Simulation summary

Crystal & Space group & Functional & Remark & Result \\
\hline
SmCrB4 & Pbam & r²SCAN & metallic, and in good metals electrons carry most of the heat & B/G 0.99; P-wave velocity V$_{P}$ 8.37 km/s; S-wave velocity V$_{S}$ 5.50 km/s; Debye-averaged speed of sound 6.02 km/s; T$_{D}$ 826 K; theoretical minimum κ$_{L}$ 2.3 W/mK \\
lithium chromium chloride Li$_{2}$CrCl$_{4}$ & C2/c, monoclinic & r²SCAN+U & - & elastic stiffness C46 -0.1 GPa \\
intermetallic Sc$_{2}$CrCo$_{3}$ & P6$_{3}$/mmc, hexagonal & r²SCAN & - & abs. cross section per particle volume (small sphere in water, 400–700 nm) 14 μm²/μm³; abs. cross section per particle volume (small sphere in water, 700–1350 nm) 4.2 μm²/μm³ \\
perovskite strontium niobium oxynitride & - & r²SCAN & - & electron effective mass 0.49 mₑ \\
strontium rhodium iridium boride Sr$_{2}$Rh$_{3}$Ir$_{2}$B$_{4}$ & Fmmm, orthorhombic & r²SCAN & - & mean atoms-in-molecules (AIM) charge on Sr 1.38 e; mean atoms-in-molecules (AIM) charge on Rh -0.37 e; mean atoms-in-molecules (AIM) charge on Ir -0.75 e; mean atoms-in-molecules (AIM) charge on B -0.04 e \\
Ba$_{4}$N$_{2}$HCl & R$\bar{3}$m, rhombohedral & r²SCAN+rVV10 & - & formation energy from the elements -1.19 eV atom⁻¹ \\
lithium plutonium zirconium selenide LiPuZrSe$_{4}$ & Imma, orthorhombic & r²SCAN+rVV10 & - & local magnetic moment on Pu 4.76 Bohr magnetons; local magnetic moment on Zr 0.05 Bohr magnetons \\
TaVAl2 & I4/mmm & r²SCAN & - & Ta 5d partial density of states at the Fermi level per eV per Ta atom 0.48; V 3d partial density of states at the Fermi level per eV per V atom 0.99; Al 3p partial density of states at the Fermi level per eV per Al atom 0.098 \\